First-principles data

We ran RPBE on F diffusion in bulk fcc Rh (remark: the same calculation in r2SCAN missed its lab check) and found that its relative stability of substitutional F (energy above the lowest-energy F state there) is 0.00 eV, its energy of the F–vacancy pair on the Rh lattice sites above the F ground-state configuration there is 0.68 eV and its energy of interstitial F above the most favourable F configuration there is 1.52 eV.